Simulation summary

r2SCAN+rVV10 run on RbScCl3 (space group P6_3/mmc, no. 194) finished: density = 3.00 g/cm³, energy above competing phases = 15 meV/atom, cohesive energy = 4.11 eV/atom, states at Fermi level = 0.34 per eV per atom
r²SCAN run on CaAl5 (space group Cmcm, no. 63) finished: volume = 20.2 Å³/atom
HSE06 run on Mg2CdSe3 (space group Cc) finished: calculated band gap = 2.85 eV
r²SCAN run on Heusler LiIrGa2(110) surface finished: work function = 4.33 eV
r²SCAN run on Nb2MnFe3(11-21) surface (space group P6_3/mmc, no. 194) finished: surface energy = 2.69 J/m2
r2SCAN+U run on MgNiSiO4 (space group Pnma) finished: bulk modulus = 143 GPa
r²SCAN run on MoRu3 (space group P6_3/mmc, no. 194), dilute Au impurity finished: heat of solution of Au = 0.32 eV, heat of solution of Au at saturation = 0.32 eV, change of volume by one atom of Au = 2.9 Å³
r²SCAN run on monoclinic zirconium oxide (space group P2_1/c, no. 14) finished: magnetic moment = 0.00 μB/atom
a search for surface states (r2SCAN) run on calcium indium oxide (CaIn2O4) (space group Fd-3m, no. 227), face: (1 0 0), atoms: as cut finished: calculated part of the gap that surface states fill = 2.36 eV, calculated reach of filled surface states into the gap = 1.22 eV, calculated reach of empty surface states into the gap = 1.14 eV
r2SCAN+rVV10 run on bismuth trisulfide (Bi2S3) (space group R-3m, no. 166) finished: calculated least direct gap = 0.98 eV [measured: Bi2S3 (Pnma): smallest direct gap 1.7 eV (electrodeposited film)]
r2SCAN+rVV10 run on In6SnBr8(0001) surface (space group R-3, no. 148) finished: surface energy = 0.14 J/m2
r2SCAN+rVV10 run on NaSn(HPO4)F (space group Pnma) finished: magnetic moment = 0.00 μB/atom
r2SCAN+rVV10 run on ZnIn2SnP4 (space group I-4, no. 82) finished: calculated least direct gap = 1.10 eV
r2SCAN+rVV10 run on CuHg2GaTe4 (space group Pmn2_1, no. 31) finished: calculated band gap = 0.12 eV
r²SCAN run on Sc4AsSe3 (space group I4/mmm, no. 139) finished: elongation of the equilibrium shape = 1, flatness of the equilibrium shape = 1.02, mean surface energy of the equilibrium shape = 0.571 J/m², formation energy of a 5 nm particle = -1.682 eV per atom, sphericity of the equilibrium shape = 0.81
r2SCAN+rVV10 run on AgCd2AlTe4 (space group I-42m, no. 121), neutral cadmium vacancy (V_Cd), Cd-rich regime finished: formation energy = 2.46 eV
r2SCAN+rVV10 run on Na2Pb3S4 (space group R-3m), (10-17) surface finished: surface energy = 0.37 J/m2
r2SCAN0 run on Sr16CrSi7O32 (space group P1, no. 1) finished: formation energy = -3.26 eV/atom
r²SCAN run on Ta3SiN4 (space group Pm-3m, no. 221) finished: magnetic moment = 0.00 μB/atom
r2SCAN with independent particles and HSE06's gap run on magnesium fluorozirconate (MgZrF6) (space group Fm-3m, no. 225), gap: HSE06, wavelength: 589, thickness: 500 finished: spread of the onset of absorption between polarisations = 0.00 eV, absorption coefficient at 589 nm = 0.00 per μm, limiting solar efficiency of a film 500 nm thick = 0.0 %, electronic permittivity by independent particles = 1.95, Abbe number = 81.8
r2SCAN+rVV10 run on BaHf(PO4)2 (space group C2/m, no. 12) finished: bulk modulus = 64 GPa
r2SCAN+rVV10 run on BaCu (space group R-3m, no. 166) finished: magnetic moment = 0.00 μB/atom
r2SCAN+rVV10 run on CsI2(001) surface (space group I4/mmm, no. 139) finished: ionization potential = 6.45 eV
r2SCAN+rVV10 run on BiInO2 (space group P6_3/mmc, no. 194) finished: magnetic moment = 0.00 μB/atom